Computed values

When TiO$_2$ (titanium(IV) oxide) in #180 (under +4.5% shear between [1-100] and [11-20]) is calculated with PET-MAD-S 1.6+D3(BJ) (machine-learned potential), the energy difference ΔE with respect to the unstrained lattice is 2.061 meV per atom and the shear stress τ is 0.753 GPa.